DFT results

According to rev-vdW-DF2, Se [C2221] has a first-shell Se bond distance (max.) of 2.517 Å.